{"compound": "Ac2NHTe", "space_group": "I-4m2, No. 119", "method": "r2SCAN shifted to the HSE06 gap", "calculated offset of the absorption onset above the band gap [eV]": 0.50, "direct optical absorption onset E_onset at 10 μm⁻¹ [eV]": 3.42, "direct contribution to the absorption coefficient at 589 nm [per μm]": 1.0, "ideal solar cell efficiency for a 0.5 μm thick absorber with direct absorption only [%]": 15.2}
{"compound": "Mg3Cu2Ga4", "space_group": "C2/m, No. 12", "method": "r²SCAN", "per-atom electron population of the occupied Cu(3d) states": 9.8, "E_F-referenced center of mass of the occupied Cu 3d partial DOS [eV]": -3.45, "per-atom electron population of the occupied Ga(4s) states": 1.3, "E_F-referenced center of mass of the occupied Ga 4s partial DOS [eV]": -6.68, "per-atom electron population of the occupied Ga(4p) states": 2.9, "E_F-referenced center of mass of the occupied Ga 4p partial DOS [eV]": -3.30}
{"compound": "LiAu3ZrTe4", "space_group": "P-43m, No. 215", "method": "r2SCAN + SOC", "split-off energy Δ_so [eV]": 0.056, "spin splitting of the valence band [meV]": 43, "energy separation of the spin-split conduction bands [meV]": 0.00}
{"compound": "K3Pu3TeS8", "space_group": "R-3m, No. 166", "method": "r2SCAN+rVV10", "valence band edge splitting ΔE_v between spin channels [eV]": 1.28, "opposite-spin conduction band edge above the CBM [eV]": 0.15}
{"compound": "Tl3Ac2BiS6", "space_group": "C2/m, No. 12", "method": "r2SCAN+rVV10", "m_e* (DOS) [m_0]": 0.33, "300 K effective density of conduction-band states N_C [per cm³]": 4.9e+18, "splitting between the lowest and second-lowest conduction bands [eV]": 0.75, "hole eff. mass [m_0]": 0.64, "valence band DOS mass [m_0]": 0.63, "valence band effective density of states N_v at 300 K [per cm³]": 1.3e+19}
{"compound": "Na2PbPuCl8", "space_group": "P2/m, No. 10", "method": "r2SCAN+rVV10", "cell volume per atom [Å^3/atom]": 28.2}
{"compound": "Sr4IrGe", "space_group": "C2/c, No. 15", "method": "r²SCAN", "Sr–Ir nearest-neighbor distance [Å]": 3.07, "Sr–Ge nearest-neighbor distance [Å]": 3.28}
{"compound": "Mg3Pd2AuIn3", "space_group": "P-62m, No. 189", "method": "r²SCAN", "interband imaginary permittivity ε″ at 0.5 eV": 60, "interband imaginary permittivity ε″ at 0.75 eV": 70, "interband imaginary permittivity ε″ at 1 eV": 42, "interband imaginary permittivity ε″ at 1.25 eV": 49, "interband imaginary permittivity ε″ at 1.5 eV": 32, "interband imaginary permittivity ε″ at 2 eV": 20}